First-principles data

compound & symmetry & system & functional & remark & ionisation energy [eV] & observed \\
\hline
Si3C2Ge & C2 & (100) surface, 9.9 Å film & HSE06@PBE & - & 5.53 & - \\
Al3P2As & P3m1 & (11-20) surface, 7.8 Å film & DFT (PBEsol) & - & 5.62 & - \\
BP & - & O substituting for P in a sheet, 1 in 16 & r2SCAN meta-GGA & - & 4.25 & - \\
Zn5S2Te3 & No. 160 & (11-20) face, film 4.1 angstroms in thickness & r2SCAN meta-GGA & - & 5.90 & - \\
SbBr3 & No. 12 & 2D sheet, 1L & RPBE+D3 & - & 6.32 & - \\
SnSiGe2 & No. 186 & (10-10) face, 10.7-Å-thick slab passivated with hydrogen & DFT (PBE) & - & 4.38 & - \\
W2MoTeS2Se3 & - & 2D sheet & DFT (PBE) & doubtful & 5.38 & - \\
Mg2SnS3 & No. 71 & (010) face, film 13.7 angstroms in thickness & HSE06 hybrid DFT & - & 4.56 & - \\
Mg5ZnO6 & C2/m & (100) surface, 12.8 Å film & DFT (PBEsol) & - & 5.22 & - \\
TiSiO4 & No. 44 & (110) face, film 4.9 angstroms in thickness & LAK & - & 6.39 & - \\
Ga2AlAsSb2 & No. 156 & (11-20) face, film 4.2 angstroms in thickness & DFT (PBEsol) & - & 5.10 & - \\
zincblende InSb & No. 216 & (110) face, film 13.8 angstroms in thickness & rSCAN & - & 4.79 & ionisation energy 4.77 eV (single crystal, (110) face, 300 K, p-type, 5e14 cm-3, photoelectric emission) \\
HfZrO4 & P21/m & (010) surface, 5.4 Å film & HSE06@PBE & - & 7.08 & - \\
CsGaS2-mC16 & C2/c & (001) surface, 8.3 Å film & DFT (PBE) & - & 5.24 & - \\
MgCuClBr3 & Cm & sheet, 1 layer & PBE+D3(BJ) & doubtful & 6.52 & - \\
InAl2Sb3 & No. 119 & (100) face, film 6.7 angstroms in thickness & r2SCAN meta-GGA & - & 4.98 & - \\